We ran MVS on PrIrPt in Imma (uniaxially strained by -1% along [100]) and found that its net spin moment is 0.75 μB per atom.

We ran DFT (PBEsol) on MgTaRh₂ in P4/mmm (at the lattice parameters of MgWRh₂) and found that its in-plane ρ_0 × λ (⊥ c) is 6.588 10⁻¹⁶ Ω m² and its ρλ product along [001] is 6.128 10⁻¹⁶ Ω m².

When HgZn3Se2Te2 in R3m (+1% uniaxial strain along [1-100]) is calculated with PBEsol+D3, the E_strained − E_unstrained is 0.311 meV atom⁻¹ and the σ (uniaxial, tension positive) is 0.444 GPa.

We ran TASK on SrMgAsBr in P4/nmm and found that its hole eff. mass (directional harmonic avg.) is 1.110 m₀.

We ran DFT-LDA on PbGaAlTe₄ in P4/nbm and found that its computed direct gap E_g,dir is 0.448 eV.

When Ag₂PbI₄ in C2/m is calculated with hybrid DFT (HSE06), the computed direct gap E_g,dir is 3.164 eV.

When InAl₄N₂P₃ in R3m is calculated with DFT (PBEsol), the lowest q = 0 optical phonon frequency ν_opt (minus sign if imaginary) is 56.68 cm^-1.

We ran r2SCAN+rVV10 on HfZrNiS₄ in Cm and found that its mixing energy relative to Zr₂NiS₄ and Hf₂NiS₄ in the Cm structure is 3.138 meV atom⁻¹.

We ran r2SCAN+D3(BJ) on K₂Na₂Cu₄Te₃Se in Cm and found that its V/N is 24.2 Å³/atom.

When CsHgBiBr₃Cl₃ in P1 is calculated with AM05, the V/N is 40.1 Å³/atom.

We ran MACE-MPA-0+D3(BJ) (machine-learned potential) on AgNCO in Cmcm (+2% biaxial strain in (100), no Poisson relaxation) and found that its E_strained − E_unstrained is 3.677 meV atom⁻¹ and its avg. in-plane stress (+ = tension) is 1.821 GPa.

We ran DFT (r2SCAN) on Cs₃ClBr₂ in P3̄m1 and found that its computed bandgap is 4.99 eV.

We ran hybrid DFT (HSE06) on Ge₂SiN₄ in Imma ((001) plane strained biaxially by -0.75%) and found that its computed bandgap is 3.65 eV.

When YZrAl₄ in F4̄3m is calculated with PET-OMat-S (machine-learned potential), the B_0 is 93 GPa.

When CsBrF₆ in R3̄m (+2.25% biaxial strain in (112̄0), no Poisson relaxation) is calculated with hybrid DFT (HSE06), the computed bandgap is 5.30 eV.

We ran hybrid DFT (HSE06) on TaRu₂ in P6₃/mmc and found that its average DOS within approximately ±0.2 eV of the Fermi level is 0.567 states/eV per atom, its G_H is 56.87 GPa, its E_Hill is 160.1 GPa, its second-order elastic constant C11 is 392.4 GPa, its second-order elastic constant C12 is 356.2 GPa and its second-order elastic constant C13 is 141.2 GPa.

When Be₂Hg₂SeS₃ in Pm is calculated with DFT (r2SCAN), the computed bandgap is 1.39 eV.

We ran HSE06+D3 on PNO₂F₆ in Cmmm and found that its computed direct gap E_g,dir is 5.372 eV.

We ran DFT (PBEsol) on Li₂CdI₄ in C2/m and found that its lowest q = 0 optical phonon frequency ν_opt (minus sign if imaginary) is 35.08 cm^-1, its orientationally averaged electronic relative permittivity ε_r,∞ is 4.466 and its long-wavelength index of refraction (isotropic average) is 2.113.

We ran DD-r2SCANH on Sc₂AlF₉ in P3̄m1 ((0001) plane strained biaxially by -2.4%) and found that its computed direct gap E_g,dir is 13.51 eV.

We ran PET-OMat-S (machine-learned potential) on MnCo₂Ga₃ in P4/mmm ((110) plane strained biaxially by -1.2%) and found that its V/N is 12.3 Å³/atom.

We ran DFT (PBEsol) on Ga₃AlP₂Sb₂ in R3m (uniaxially strained by -1.2% along [112̄0]) and found that its V/N is 24.2 Å³/atom.

We ran hybrid DFT (HSE06) on Cd₅Se₃Te₂ in Imm2 ((010) plane strained biaxially by -1.6%) and found that its length of lattice vector a is 4.393 angstrom, its cell length b is 22.66 angstrom, its cell length c is 6.202 angstrom, its volumetric mass density is 5.671 g cm⁻³, its mean distance to the closest neighbouring atom is 2.684 angstrom and its shortest bond length from Cd to its first coordination sphere is 2.652 angstrom.

We ran r2SCAN+D3(BJ) on PtNO2F6 in Cmmm (at 2 GPa) (remark: without LO-TO splitting) and found that its top zone-centre optical mode is 2451 cm^-1.